Simulation summary

Crystal  Symmetry  Method  Result
C2H4N6O  #34  r²SCAN+rVV10  m*_DOS (electrons) 9.6 m0; conduction band effective density of states N_c at 300 K 7.4e+20 cm^-3; energy of the next conduction band above the lowest one 0.00 eV; hole eff. mass 3.0 m0; m_h* (DOS) 2.9 m0; valence-band effective DOS at 300 K 1.3e+20 cm^-3
Rb2RuCl2F4  #12  r²SCAN+rVV10  m*_DOS (electrons) 13 m0; conduction band effective density of states N_c at 300 K 1.2e+21 cm^-3; energy of the next same-spin conduction band above the lowest conduction band 0.25 eV; hole eff. mass 9.7 m0; m_h* (DOS) 8.0 m0; valence-band effective DOS at 300 K 5.7e+20 cm^-3
SrSn2Se4  #62  r²SCAN+rVV10  m*_DOS (electrons) 1.5 m0; conduction band effective density of states N_c at 300 K 4.6e+19 cm^-3; energy of the next conduction band above the lowest one 0.00 eV; hole eff. mass 1.1 m0; m_h* (DOS) 1.2 m0; valence-band effective DOS at 300 K 3.4e+19 cm^-3
distrontium germanide  #225  r²SCAN  m*_DOS (electrons) 1.4 m0; conduction band effective density of states N_c at 300 K 4e+19 cm^-3; energy of the next conduction band above the lowest one 1.34 eV; hole eff. mass 1.6 m0; m_h* (DOS) 5.5 m0; valence-band effective DOS at 300 K 3.2e+20 cm^-3
C8H16CdCl4N6  #2  r²SCAN+rVV10  m*_DOS (electrons) 11 m0; conduction band effective density of states N_c at 300 K 9.8e+20 cm^-3; energy of the next conduction band above the lowest one 0.22 eV; hole eff. mass 21 m0; m_h* (DOS) 16 m0; valence-band effective DOS at 300 K 1.6e+21 cm^-3
NaNb2O4(AsO4)  #14  r²SCAN  m*_DOS (electrons) 6.7 m0; conduction band effective density of states N_c at 300 K 4.4e+20 cm^-3; energy of the next conduction band above the lowest one 0.00 eV; hole eff. mass 7.1 m0; m_h* (DOS) 8.5 m0; valence-band effective DOS at 300 K 6.2e+20 cm^-3
C9H13Cl2N3O  P-1  r²SCAN+rVV10  m*_DOS (electrons) 6.7 m0; conduction band effective density of states N_c at 300 K 4.3e+20 cm^-3; energy of the next conduction band above the lowest one 0.26 eV; hole eff. mass 3.4 m0; m_h* (DOS) 4.9 m0; valence-band effective DOS at 300 K 2.7e+20 cm^-3
RbSb(PO4)2  #147  r²SCAN  m*_DOS (electrons) 1.1 m0; conduction band effective density of states N_c at 300 K 2.7e+19 cm^-3; energy of the next conduction band above the lowest one 3.15 eV; hole eff. mass 3.7 m0; m_h* (DOS) 5.9 m0; valence-band effective DOS at 300 K 3.6e+20 cm^-3
Rb2InPuCl6  #14  r²SCAN+rVV10  m*_DOS (electrons) 11 m0; conduction band effective density of states N_c at 300 K 9.6e+20 cm^-3; energy of the next same-spin conduction band above the lowest conduction band 0.00 eV; energy separation to the opposite-spin conduction band minimum 1.63 eV; m_h* (DOS) 24 m0; valence-band effective DOS at 300 K 2.9e+21 cm^-3
CsErSiS4  #19  r²SCAN+rVV10  m*_DOS (electrons) 2.8 m0; conduction band effective density of states N_c at 300 K 1.2e+20 cm^-3; energy of the next conduction band above the lowest one 0.00 eV; hole eff. mass 2.3 m0; m_h* (DOS) 5.1 m0; valence-band effective DOS at 300 K 2.9e+20 cm^-3
Ag14Mn2Te9  P-1  r²SCAN+rVV10  m*_DOS (electrons) 0.074 m0; conduction band effective density of states N_c at 300 K 5e+17 cm^-3; energy of the next same-spin conduction band above the lowest conduction band 0.78 eV; hole eff. mass 0.39 m0; m_h* (DOS) 0.54 m0; valence-band effective DOS at 300 K 1e+19 cm^-3
LaBi3O4Cl4  #38  r²SCAN  m*_DOS (electrons) 0.37 m0; conduction band effective density of states N_c at 300 K 5.6e+18 cm^-3; energy of the next conduction band above the lowest one 1.50 eV; hole eff. mass 1.9 m0; m_h* (DOS) 3.8 m0; valence-band effective DOS at 300 K 1.9e+20 cm^-3
BaCa2PbCl8  #10  r²SCAN+rVV10  m*_DOS (electrons) 5.4 m0; conduction band effective density of states N_c at 300 K 3.1e+20 cm^-3; energy of the next conduction band above the lowest one 0.00 eV; hole eff. mass 1.6 m0; m_h* (DOS) 1.8 m0; valence-band effective DOS at 300 K 6e+19 cm^-3
Sr4ZrN4  #2  r²SCAN  m*_DOS (electrons) 0.41 m0; conduction band effective density of states N_c at 300 K 6.6e+18 cm^-3; energy of the next conduction band above the lowest one 0.73 eV; hole eff. mass 2.2 m0; m_h* (DOS) 2.8 m0; valence-band effective DOS at 300 K 1.2e+20 cm^-3
NaMoO(PO4)  #15  r²SCAN+U  m*_DOS (electrons) 7.2 m0; conduction band effective density of states N_c at 300 K 4.8e+20 cm^-3; energy of the next same-spin conduction band above the lowest conduction band 0.00 eV; hole eff. mass 0.41 m0; m_h* (DOS) 5.9 m0; valence-band effective DOS at 300 K 3.6e+20 cm^-3
C8H12O3  #2  r²SCAN+rVV10  m*_DOS (electrons) 18 m0; conduction band effective density of states N_c at 300 K 2e+21 cm^-3; energy of the next conduction band above the lowest one 0.00 eV; hole eff. mass 10 m0; m_h* (DOS) 9.6 m0; valence-band effective DOS at 300 K 7.4e+20 cm^-3